Relaxed structures from a DFT study of interstitial H at the perfect screw dislocation in BN (F-43m)

They can include metastable forms and reference structures, such as a clean host or a free molecule. Learned potentials proposed many of the starting structures, and made any amorphous part.

The defect in the perfect supercell (B288HN288, charge -1), relaxed in r2SCAN:
577
Lattice="13.2641 -12.5055 0 13.2641 12.5055 0 0 0 10.2107" pbc="T T T"
N 13.261 -10.943 -0.001
N 10.311 -8.859 -0.001
N 14.733 -8.861 -0.001
N 7.364 -6.772 -0.001
N 11.78 -6.778 0
N 16.204 -6.78 0.001
B 8.838 -6.253 -0.001
B 17.676 -6.26 0.012
N 8.836 -4.69 -0.001
N 13.243 -4.694 0.005
B 10.312 -4.171 -0.001
B 19.157 -4.173 0.001
N 10.312 -2.607 -0.001
N 14.728 -2.606 -0.001
N 19.18 -2.577 0.034
N 23.582 -2.606 -0.001
B 20.634 -2.079 0.008
N 16.206 -0.507 0.005
N 20.637 -0.513 0
N 25.053 -0.521 -0.001
N 13.263 1.564 -0.001
N 17.683 1.571 0
N 22.105 1.566 -0.001
B 14.737 2.085 -0.001
N 5.896 3.644 -0.001
N 14.736 3.65 -0.001
N 19.156 3.651 -0.001
B 7.37 4.166 0.001
B 16.21 4.171 -0.001
B 20.629 4.17 -0.001
N 7.375 5.722 0.003
B 8.844 6.25 0.001
N 8.853 7.813 0.003
B 10.318 8.335 0.001
N 17.69 -4.737 0.073
B 12.524 -10.42 1.275
N 12.522 -8.86 1.275
N 16.948 -8.861 1.276
B 9.575 -8.337 1.275
B 13.998 -8.335 1.274
N 9.573 -6.775 1.276
N 13.995 -6.777 1.276
N 18.428 -6.788 1.283
B 11.048 -6.254 1.275
B 15.473 -6.252 1.272
N 6.628 -4.689 1.275
N 11.043 -4.692 1.277
N 15.466 -4.695 1.277
N 19.915 -4.695 1.288
B 8.103 -4.169 1.275
B 12.522 -4.174 1.273
B 16.942 -4.185 1.282
B 21.375 -4.172 1.28
N 3.683 -2.604 1.275
N 8.103 -2.606 1.275
N 12.521 -2.607 1.276
N 16.947 -2.607 1.274
N 21.379 -2.606 1.28
B 5.157 -2.083 1.275
B 9.579 -2.086 1.275
B 14 -2.092 1.271
B 18.426 -2.081 1.281
B 22.844 -2.086 1.277
N 0.736 -0.521 1.275
N 5.157 -0.521 1.275
N 9.579 -0.523 1.275
N 13.999 -0.521 1.276
N 18.42 -0.513 1.279
N 22.844 -0.52 1.276
B 2.209 0.002 1.275
B 6.632 0 1.275
B 11.054 -0.003 1.275
B 15.474 0.002 1.275
B 19.893 0.001 1.275
B 24.315 0 1.275
N 2.209 1.562 1.275
N 6.633 1.56 1.275
N 11.054 1.561 1.275
N 15.472 1.569 1.277
N 19.894 1.567 1.276
N 24.315 1.563 1.275
B 3.683 2.087 1.275
B 8.107 2.082 1.275
B 12.528 2.083 1.275
B 16.946 2.087 1.276
B 21.366 2.085 1.275
N 8.109 3.642 1.276
N 12.528 3.647 1.275
N 21.366 3.649 1.276
N 16.946 3.652 1.276
B 5.16 4.166 1.278
B 9.581 4.166 1.276
B 14 4.169 1.275
B 18.419 4.17 1.275
N 9.584 5.728 1.276
N 14.001 5.733 1.275
N 18.419 5.734 1.275
B 6.636 6.25 1.278
B 11.055 6.252 1.276
B 15.473 6.255 1.275
B 19.892 6.254 1.275
N 11.058 7.815 1.276
N 15.474 7.818 1.275
B 12.527 8.337 1.276
B 16.947 8.339 1.275
N 12.528 9.9 1.275
B 13.999 10.423 1.275
B 14.737 -4.174 2.547
B 16.213 -2.09 2.548
B 13.262 -12.504 2.551
N 13.262 -10.942 2.552
B 14.736 -10.419 2.551
N 10.312 -8.859 2.552
N 14.736 -8.86 2.552
B 11.787 -8.337 2.551
B 16.212 -8.336 2.551
N 7.364 -6.773 2.552
N 11.785 -6.776 2.552
N 16.211 -6.778 2.553
B 8.838 -6.253 2.552
B 13.262 -6.254 2.55
B 17.688 -6.256 2.553
N 8.837 -4.69 2.552
N 13.258 -4.692 2.552
N 17.687 -4.694 2.562
B 5.892 -4.168 2.551
B 10.313 -4.171 2.552
B 19.163 -4.174 2.553
N 5.893 -2.605 2.551
N 10.313 -2.607 2.552
N 14.735 -2.608 2.551
N 19.161 -2.606 2.557
N 23.584 -2.606 2.553
B 2.946 -2.082 2.551
B 7.368 -2.085 2.551
B 11.79 -2.088 2.551
B 20.633 -2.088 2.553
N 2.946 -0.521 2.551
N 7.368 -0.523 2.551
N 11.789 -0.523 2.552
N 16.21 -0.52 2.552
N 20.632 -0.521 2.552
N 25.054 -0.521 2.552
B 4.421 0.001 2.551
B 8.843 -0.002 2.551
B 13.265 -0.003 2.551
B 17.683 0.001 2.551
B 22.104 -0.001 2.551
N 4.421 1.561 2.552
N 8.844 1.56 2.551
N 13.263 1.563 2.552
N 17.682 1.567 2.553
N 22.104 1.564 2.552
B 5.896 2.082 2.552
B 10.318 2.082 2.551
B 14.737 2.085 2.552
B 19.156 2.085 2.552
B 23.577 2.084 2.551
N 5.898 3.64 2.553
N 10.319 3.644 2.552
N 14.736 3.65 2.552
N 19.156 3.65 2.552
B 7.371 4.165 2.553
B 11.791 4.167 2.551
B 16.209 4.17 2.552
B 20.629 4.169 2.552
N 7.375 5.725 2.554
N 11.793 5.731 2.552
N 16.21 5.734 2.552
B 8.846 6.25 2.553
B 13.264 6.253 2.551
B 17.683 6.255 2.552
N 8.852 7.813 2.554
N 13.266 7.817 2.551
N 17.683 7.818 2.551
B 10.32 8.335 2.553
B 14.737 8.338 2.551
N 14.737 9.901 2.551
B 11.79 10.421 2.552
B 12.525 -10.42 3.828
N 12.524 -8.859 3.828
N 16.949 -8.861 3.828
B 9.576 -8.337 3.828
B 14 -8.336 3.828
N 9.574 -6.774 3.828
N 13.998 -6.776 3.828
N 18.426 -6.781 3.828
B 11.05 -6.254 3.828
B 15.475 -6.254 3.828
N 6.628 -4.689 3.828
N 11.048 -4.691 3.828
N 15.472 -4.693 3.828
N 19.902 -4.694 3.828
B 8.102 -4.169 3.828
B 12.526 -4.172 3.828
B 16.952 -4.174 3.828
B 21.373 -4.172 3.828
N 3.683 -2.604 3.828
N 8.103 -2.606 3.828
N 12.524 -2.608 3.828
N 16.948 -2.607 3.828
N 21.374 -2.607 3.828
B 5.157 -2.083 3.828
B 9.579 -2.086 3.828
B 14.003 -2.089 3.828
B 18.422 -2.089 3.828
B 22.844 -2.086 3.828
N 0.736 -0.52 3.828
N 5.157 -0.522 3.828
N 9.579 -0.523 3.828
N 14 -0.522 3.828
N 18.421 -0.52 3.828
N 22.843 -0.521 3.828
B 2.209 0.002 3.828
B 6.632 -0.001 3.828
B 11.054 -0.003 3.828
B 15.475 -0.003 3.828
B 19.893 -0.002 3.828
B 24.315 0 3.828
N 2.209 1.563 3.828
N 6.633 1.559 3.828
N 11.054 1.561 3.828
N 15.473 1.565 3.828
N 19.893 1.565 3.828
N 24.315 1.563 3.828
B 3.684 2.085 3.828
B 8.107 2.081 3.828
B 12.528 2.082 3.828
B 16.946 2.085 3.828
B 21.366 2.084 3.828
N 8.11 3.642 3.828
N 12.528 3.647 3.828
N 21.366 3.648 3.828
N 16.946 3.651 3.828
B 5.16 4.166 3.828
B 9.582 4.165 3.828
B 14 4.169 3.828
B 18.419 4.17 3.828
N 9.585 5.728 3.828
N 14.001 5.733 3.828
N 18.419 5.734 3.828
B 6.636 6.249 3.828
B 11.056 6.251 3.828
B 15.473 6.255 3.828
B 19.892 6.253 3.828
N 11.059 7.814 3.828
N 15.474 7.818 3.828
B 12.528 8.337 3.828
B 16.947 8.339 3.828
N 12.529 9.9 3.828
B 14 10.423 3.828
B 13.262 -12.504 5.104
N 13.262 -10.942 5.104
B 14.736 -10.419 5.104
N 10.312 -8.859 5.104
N 14.736 -8.86 5.104
B 11.787 -8.337 5.104
B 16.212 -8.336 5.105
N 7.364 -6.773 5.104
N 11.785 -6.776 5.104
N 16.211 -6.778 5.103
B 8.838 -6.253 5.104
B 13.262 -6.254 5.105
B 17.688 -6.256 5.102
N 8.837 -4.69 5.104
N 13.258 -4.692 5.103
N 17.687 -4.694 5.094
B 5.892 -4.168 5.104
B 10.313 -4.171 5.104
B 14.736 -4.174 5.109
B 19.163 -4.174 5.103
N 5.893 -2.605 5.104
N 10.313 -2.607 5.104
N 14.735 -2.608 5.105
N 19.161 -2.606 5.098
N 23.584 -2.606 5.103
B 2.946 -2.082 5.104
B 7.368 -2.085 5.104
B 11.79 -2.088 5.105
B 16.213 -2.09 5.108
B 20.633 -2.088 5.103
N 2.946 -0.521 5.104
N 7.368 -0.523 5.104
N 11.789 -0.523 5.104
N 16.21 -0.52 5.104
N 20.632 -0.521 5.104
N 25.054 -0.521 5.104
B 4.421 0.001 5.104
B 8.843 -0.002 5.104
B 13.265 -0.003 5.105
B 17.683 0.001 5.104
B 22.104 -0.001 5.104
N 4.421 1.561 5.104
N 8.844 1.56 5.104
N 13.263 1.563 5.104
N 17.682 1.567 5.103
N 22.104 1.564 5.104
B 5.896 2.082 5.104
B 10.318 2.082 5.104
B 14.737 2.085 5.104
B 19.156 2.085 5.104
B 23.577 2.084 5.104
N 5.898 3.64 5.102
N 10.319 3.644 5.104
N 14.736 3.65 5.104
N 19.156 3.65 5.104
B 7.371 4.165 5.103
B 11.791 4.167 5.104
B 16.209 4.17 5.104
B 20.629 4.169 5.104
N 7.375 5.725 5.102
N 11.793 5.731 5.104
N 16.21 5.734 5.104
B 8.846 6.25 5.103
B 13.264 6.253 5.104
B 17.683 6.255 5.104
N 8.852 7.813 5.101
N 13.266 7.817 5.104
N 17.683 7.818 5.104
B 10.32 8.335 5.103
B 14.737 8.338 5.104
N 14.737 9.901 5.104
B 11.79 10.421 5.104
B 12.524 -10.42 6.381
N 12.522 -8.86 6.38
N 16.948 -8.861 6.38
B 9.575 -8.337 6.38
B 13.998 -8.335 6.381
N 9.573 -6.775 6.38
N 13.995 -6.777 6.38
N 18.428 -6.788 6.372
B 11.048 -6.254 6.381
B 15.473 -6.252 6.384
N 6.628 -4.689 6.38
N 11.043 -4.692 6.378
N 15.466 -4.695 6.378
N 19.915 -4.695 6.368
B 8.103 -4.169 6.38
B 12.522 -4.174 6.383
B 16.942 -4.185 6.373
B 21.375 -4.172 6.376
N 3.683 -2.604 6.381
N 8.103 -2.606 6.38
N 12.521 -2.607 6.38
N 16.947 -2.607 6.382
N 21.379 -2.606 6.376
B 5.157 -2.083 6.381
B 9.579 -2.086 6.381
B 14 -2.092 6.385
B 18.426 -2.081 6.374
B 22.844 -2.086 6.379
N 0.736 -0.521 6.38
N 5.157 -0.521 6.381
N 9.579 -0.523 6.381
N 13.999 -0.521 6.38
N 18.42 -0.513 6.377
N 22.844 -0.52 6.38
B 2.209 0.002 6.38
B 6.632 0 6.381
B 11.054 -0.003 6.381
B 15.474 0.002 6.38
B 19.893 0.001 6.381
B 24.315 0 6.38
N 2.209 1.562 6.38
N 6.633 1.56 6.38
N 11.054 1.561 6.38
N 15.472 1.569 6.378
N 19.894 1.567 6.38
N 24.315 1.563 6.38
B 3.683 2.087 6.381
B 8.107 2.082 6.38
B 12.528 2.083 6.38
B 16.946 2.087 6.38
B 21.366 2.085 6.38
N 8.109 3.642 6.379
N 12.528 3.647 6.38
N 21.366 3.649 6.38
N 16.946 3.652 6.38
B 5.16 4.166 6.378
B 9.581 4.166 6.38
B 14 4.169 6.38
B 18.419 4.17 6.38
N 9.584 5.728 6.379
N 14.001 5.733 6.38
N 18.419 5.734 6.38
B 6.636 6.25 6.377
B 11.055 6.252 6.38
B 15.473 6.255 6.38
B 19.892 6.254 6.38
N 11.058 7.815 6.379
N 15.474 7.818 6.381
B 12.527 8.337 6.38
B 16.947 8.339 6.381
N 12.528 9.9 6.38
B 13.999 10.423 6.381
B 17.676 -6.26 7.644
N 17.69 -4.737 7.583
N 19.18 -2.577 7.621
B 20.634 -2.079 7.648
B 13.261 -12.504 7.657
N 13.261 -10.943 7.657
B 14.735 -10.419 7.657
N 10.311 -8.859 7.657
N 14.733 -8.861 7.657
B 11.785 -8.338 7.657
B 16.207 -8.332 7.658
N 7.364 -6.772 7.657
N 11.78 -6.778 7.656
N 16.204 -6.78 7.655
B 8.838 -6.253 7.657
B 13.257 -6.254 7.66
N 8.836 -4.69 7.657
N 13.243 -4.694 7.651
B 5.892 -4.167 7.657
B 10.312 -4.171 7.657
B 14.743 -4.185 7.684
B 19.157 -4.173 7.655
N 5.893 -2.605 7.657
N 10.312 -2.607 7.657
N 14.728 -2.606 7.656
N 23.582 -2.606 7.656
B 2.946 -2.082 7.657
B 7.368 -2.084 7.657
B 11.79 -2.088 7.657
B 16.197 -2.078 7.662
N 2.946 -0.52 7.657
N 7.368 -0.522 7.657
N 11.789 -0.522 7.657
N 16.206 -0.507 7.651
N 20.637 -0.513 7.655
N 25.053 -0.521 7.657
B 4.42 0.002 7.657
B 8.843 -0.002 7.657
B 13.265 -0.003 7.657
B 17.684 0.004 7.658
B 22.104 0.002 7.657
N 4.421 1.562 7.657
N 8.844 1.56 7.657
N 13.263 1.564 7.657
N 17.683 1.571 7.655
N 22.105 1.566 7.657
B 5.895 2.085 7.657
B 10.317 2.082 7.657
B 14.737 2.085 7.657
B 19.157 2.087 7.657
B 23.577 2.085 7.657
N 5.896 3.644 7.656
N 10.318 3.645 7.657
N 14.736 3.65 7.657
N 19.156 3.651 7.657
B 7.37 4.166 7.655
B 11.791 4.168 7.657
B 16.21 4.171 7.657
B 20.629 4.17 7.657
N 7.375 5.722 7.653
N 11.792 5.731 7.657
N 16.21 5.734 7.657
B 8.844 6.25 7.655
B 13.263 6.253 7.657
B 17.683 6.255 7.657
N 8.853 7.813 7.653
N 13.265 7.817 7.657
N 17.683 7.818 7.657
B 10.318 8.335 7.655
B 14.736 8.339 7.657
N 14.737 9.901 7.657
B 11.788 10.421 7.657
B 12.522 -10.421 8.933
N 12.519 -8.863 8.933
N 16.946 -8.859 8.933
B 9.575 -8.337 8.933
B 13.993 -8.335 8.933
N 9.572 -6.775 8.933
N 13.984 -6.788 8.933
N 18.422 -6.776 8.933
B 6.628 -6.252 8.933
B 11.048 -6.255 8.933
B 15.464 -6.224 8.933
N 6.628 -4.689 8.933
N 11.043 -4.692 8.933
N 15.408 -4.714 8.933
N 19.938 -4.721 8.933
B 8.103 -4.169 8.933
B 12.523 -4.175 8.933
B 21.377 -4.179 8.933
B 17.287 -4.051 8.933
H 18.397 -3.657 8.933
N 3.683 -2.604 8.933
N 8.103 -2.606 8.933
N 12.521 -2.608 8.933
N 21.37 -2.607 8.933
N 16.908 -2.527 8.933
B 5.157 -2.083 8.933
B 9.579 -2.086 8.933
B 14.002 -2.091 8.933
B 18.418 -2.085 8.933
B 22.839 -2.086 8.933
N 0.735 -0.521 8.933
N 5.157 -0.521 8.933
N 9.579 -0.523 8.933
N 13.998 -0.519 8.933
N 18.429 -0.499 8.933
N 22.843 -0.521 8.933
B 2.209 0.002 8.933
B 6.632 0 8.933
B 11.054 -0.003 8.933
B 15.474 0.003 8.933
B 19.895 0.006 8.933
B 24.314 -0.001 8.933
N 2.208 1.563 8.933
N 6.632 1.561 8.933
N 11.054 1.562 8.933
N 15.472 1.569 8.933
N 19.897 1.571 8.933
N 24.314 1.562 8.933
B 3.683 2.088 8.933
B 8.106 2.083 8.933
B 12.528 2.083 8.933
B 16.947 2.087 8.933
B 21.367 2.087 8.933
N 8.108 3.643 8.933
N 12.527 3.647 8.933
N 16.946 3.652 8.933
N 21.366 3.65 8.933
B 5.157 4.173 8.933
B 9.58 4.167 8.933
B 14 4.169 8.933
B 18.419 4.171 8.933
N 9.583 5.729 8.933
N 14.001 5.733 8.933
N 18.419 5.734 8.933
B 6.641 6.246 8.933
B 11.053 6.252 8.933
B 15.473 6.255 8.933
N 11.057 7.815 8.933
N 15.474 7.818 8.933
B 12.526 8.337 8.933
B 16.946 8.339 8.933
N 12.527 9.9 8.933
B 13.999 10.423 8.933
B 13.261 -12.504 10.209
B 14.735 -10.419 10.209
B 11.785 -8.338 10.209
B 16.207 -8.332 10.208
B 13.257 -6.254 10.207
B 5.892 -4.167 10.21
B 14.743 -4.185 10.182
N 5.893 -2.605 10.209
B 2.946 -2.082 10.209
B 7.368 -2.084 10.209
B 11.79 -2.088 10.209
B 16.197 -2.078 10.204
N 2.946 -0.52 10.209
N 7.368 -0.522 10.209
N 11.789 -0.522 10.209
B 4.42 0.002 10.209
B 8.843 -0.002 10.209
B 13.265 -0.003 10.209
B 17.684 0.004 10.209
B 22.104 0.002 10.21
N 4.421 1.562 10.209
N 8.844 1.56 10.209
B 5.895 2.085 10.209
B 10.317 2.082 10.209
B 19.157 2.087 10.209
B 23.577 2.085 10.21
N 10.318 3.645 10.21
B 11.791 4.168 10.209
N 11.792 5.731 10.21
N 16.21 5.734 10.21
B 13.263 6.253 10.209
B 17.683 6.255 10.21
N 13.265 7.817 10.21
N 17.683 7.818 10.209
B 14.736 8.339 10.209
N 14.737 9.901 10.209
B 11.788 10.421 10.209
